r2SCAN+rVV10 predicts that the reaction CoCp(CO)2 → Co(C5H5)(CO)* + CO* (CoCp(CO)2 = dicarbonyl(cyclopentadienyl)cobalt) at a full inhibitor layer of (dimethylamino)trimethylsilane (bound by SiMe3(NMe2) → SiC5H14N* + ½ H2; 1.9 per nm²), less one molecule per cell, on bare Ru(0001) (1.57 nm² cell) has an interatomic distance between the reacting cobalt and carbon atoms at the transition state of 2.21 Å, an interatomic distance between the reacting cobalt and ruthenium atoms at the transition state of 2.53 Å and an interatomic distance between the reacting carbon and ruthenium atoms at the transition state of 1.88 Å.